Simulation summary

* CoCu2 (110) surface (I4/mmm), 3.5 Å thin film: MACE-MPA-0 (machine-learned potential) surface energy σ 1.65 J m⁻²
* MgBeO2 (Cm): r2SCAN effective mass of electrons 0.43 m_e
* ordered Ta0.5Nb0.5C (11-20) surface (P-6m2), 3.7 Å thin film: PBE WF 3.93 eV
* ordered Si0.5Sn0.5 (P3m1), substitutional gallium impurity at the silicon site (GaSi) (next to 1 Si and 3 Sn), sublattice concentration 1/12: rSCAN density of states within about 0.4 eV of the Fermi energy 0.127 states/eV per atom
* ScAlSTe2, sheet: PBE cell parameter a 3.862 angstrom, mean NN distance 2.686 angstrom, thickness excluding van der Waals radii 6.657 angstrom, mean Sc–neighbor distance (6 nearest neighbors) 2.904 angstrom
* NbMoSe4 (Pmma): rSCAN (remark: doubtful: it includes the strain energy of another functional's geometry) enthalpy of formation -0.85 eV per atom
* GaAlO3 (R-3), substitutional nitrogen impurity at the oxygen site (NO), with 16.7% nitrogen: r2SCAN net spin magnetic moment per cell 1 μ_B, largest local magnetic moment (spin contribution) 0.298 μ_B
* GeSb2Se2Te2 (R3m), 2D form, layer number N = 1: PBE computed Eg (direct) 0.899 eV
* BiSb (010) surface (P21/m), 6.7 Å thin film: rVV10 (remark: doubtful: it includes the strain energy of another functional's geometry) surface energy σ 0.57 J m⁻²
* Ga4TeSeS2 (Pm): PBE enthalpy of formation -0.46 eV per atom
* HfZr2TiSe8 (P2/m), sheet, 1 layer: r2SCAN+D3(BJ) conduction band minimum below the vacuum level 5.34 eV
* In4Te3 (R-3m), substitutional lead impurity at the indium site (PbIn) (next to 6 Te), sublattice concentration 1/16: PBEsol substitution energy -0.12 eV
* KNa2AuO2 (Pnnm), neutral O vacancy, 24-atom cell, from the pure elements: PW91 energy of formation 3.41 eV
* Ta2WTiSi4 (Pmm2), substitutional scandium impurity at the tantalum site (ScTa) (next to 6 Si, 2 Ta and 4 W), sublattice concentration 1/8: PBE substitution energy -0.10 eV
* Heusler Ni2MnSn (Fm-3m), (110) surface, 8.4 Å film: PBEsol surface energy σ 1.48 J m⁻²
* SnSiGeC (Imm2): PBEsol (remark: doubtful: it includes the strain energy of another functional's geometry) enthalpy of formation 0.37 eV per atom
* Pt3SeS5 (R3), sheet, 2 layers: LDA computed Eg (direct) 0.661 eV
* Al2B3N5 (R3m), substitutional silicon impurity at the aluminum site (SiAl) (site 2 of 2), sublattice concentration 1/8: LDA (remark: doubtful) net spin magnetic moment per cell 0.120 μ_B, largest local magnetic moment (spin contribution) 0.003 μ_B
* Se (P3121), substitutional phosphorus atom (PSe), biaxial ε∥ = -0.8% on (0001), doping level 1/27: PBE (remark: doubtful) substitution energy 0.47 eV
* LaCuGa3 (I4mm), neutral La vacancy, 25-atom cell: optB88-vdW density of states within about 0.4 eV of the Fermi energy 0.391 states/eV per atom
* Ti4O5 (100) surface (I4/m), 13.3 Å thin film: LDA density of states within about 0.2 eV of the Fermi energy 0.454 states/eV per atom
* ordered In0.5Al0.5N (Pmn21), neutral interstitial hydrogen atom (H_i), 32-atom supercell: PBE greatest distance moved by any host atom 0.225 angstrom
* AlNbN2 (R-3m), neutral niobium vacancy defect (VNb), 28-atom supercell: LDA mean radial displacement of the defect's first coordination shell (positive outward) 0.034 angstrom, greatest distance moved by any host atom 0.081 angstrom
* BaSrTi2O6 (Cm), substitutional phosphorus impurity at the oxygen site (PO) (site 3 of 4), with 8.33% phosphorus: PBEsol computed highest occupied to lowest unoccupied eigenvalue gap 0.186 eV